DFT results

[r²SCAN+rVV10] clean monoclinic ZrO2(-111) surface, Mg atom (bonded to 3 C, and to 3 O of the surface) of intact adsorbed MgCp2, surface coverage 0.75 nm⁻² (remark: partly dissociated, with a bond stretched by over 18%): minimum Mg–C bond length = 2.35 angstrom, maximum bond distance r_max(Mg–C) = 2.43 angstrom, distance from Mg to the nearest surface O atom = 1.92 angstrom, longest Mg–O bond length to the surface = 2.13 angstrom, vertical position with respect to the top non-H surface atom prior to adsorption = 0.8 angstrom